DFT results

Task: estimate the optB88-vdW//rev-vdW-DF2 result for the bond scission step SiIN(C(CH3)(NCH3))(CH3)* → SiN(C(CH3)(NCH3))(CH3)* + I* on the Si termination of NiSi2(111) (remark: not checked against measurements).
Answer: reaction energy with each species adsorbed separately -0.06 eV

Q: What does r²SCAN+rVV10 give for the reaction O-H* + Ru(chd)(CO)3 → O-Ru(CO)3(chd·H)* (Ru(chd)(CO)3 = tricarbonyl(1,3-cyclohexadiene)ruthenium) at a full inhibitor layer of acetic acid (bound by AcOH + OH* → C2H3O2* + H2O; 3.4 per nm²) on a-SiO2 (4.1 OH/nm²) (1.45 nm² cell) (remark: one patch of a glass that a learned potential made; the slab has a lower form)?
A: The Bader charge of the reacting O atom at the transition state is -1.46 e, the Bader charge of the reacting H atom at the transition state is 0.40 e, the Bader charge of the reacting Ru atom at the transition state is 0.95 e and the Bader charge of the reacting C atom at the transition state is -0.28 e.